bare Ir(111), C atom (bonded to 2 H, C and Al) of intact adsorbed AlEt3, coverage 0.98 per nm² by r2SCAN ΔSCF on r2SCAN+rVV10 geometries (remark: its lab check passed, but had no case like this; partly dissociated, with a bond stretched by over 18%) → BE(C 1s) relative to the Fermi edge with single-line experimental calibration 283.30 eV
W solute at the Σ13 (314̄0)/[0001] symmetrical tilt grain boundary of hcp Ru, Ru-site substitution, d = 0.7 Å from the GB plane, GB area per solute 0.83 nm² by r2SCAN (remark: this method missed its lab check) → segregation energy from substitutional solution in bulk ruthenium (negative when the solute is bound) -0.34 eV
gas-phase dissociative electron attachment e⁻ + InCl2(Me-amd) → InCl(Me-amd) + Cl⁻, Me-amd: N,N'-dimethylacetamidinato by PBE0-D3(BJ)//ωB97X-D3(BJ) (remark: not checked against measurements) → minimum energy thermochemically required for the reaction at 0 K 0.47 eV
gas-phase dissociation Ru(allyl)I(CO) → Ru(allyl)I + CO by B2GP-PLYP-D3(BJ)//ωB97X-D3(BJ) (remark: not checked against measurements) → ΔE_diss(0 K) 2.42 eV
an extra Li atom in amorphous Al2O3, Fermi level at mid-gap by HSE06 on r2SCAN geometries (remark: not checked against measurements; a learned potential made the glass) → equilibrium charge state 1 e
bare W(110), surface W atom (bonded to 10 W, and to Mo and Cl of the adsorbate; level with the adsorbate-free surface's top heavy atom; one of 2 alike) beside the adsorbed product of the step MoCl3* → MoCl2* + Cl* (earlier: MoCl5 dissociates at its bond to Cl, then the fragment gives Cl to the face), coverage 0.88 per nm² by PBEsol ΔSCF on r2SCAN+rVV10 geometries (remark: its lab check passed, but had no case like this; one Cl had left the Mo atom beforehand, which the equation doesn't show; the product may have lower forms) → BE(W 4f7/2) relative to the Fermi edge with single-line experimental calibration 31.29 eV, W 4f7/2 core-level shift with respect to the substrate line -0.10 eV
low quartz (SiO₂), phosphorus replacing silicon (P_Si), net magnetization 1 μB (q = 0), 0 μB (q = -1), metastable geometry for q = -1 by r2SCAN (remark: one charge is never the lowest (negative U); such barriers missed their lab check, and real ones can be far lower) → Eb,n (classical, CC diagram, q = 0 before capture) 0.00 eV, Marcus activation energy for electron capture by the defect in charge state 0 0.00 eV, classical hole trapping barrier from configuration-coordinate potential energy curves, defect charge -1 before capture 1.71 eV, non-radiative hole-capture barrier by Marcus theory, starting from charge state -1 1.06 eV
gas-phase dissociative electron attachment e⁻ + ScCp2 → ScCp⁻ + Cp by r2SCAN-D4//ωB97X-D3(BJ) (remark: not checked against measurements) → minimum energy thermochemically required for the reaction at 0 K 3.81 eV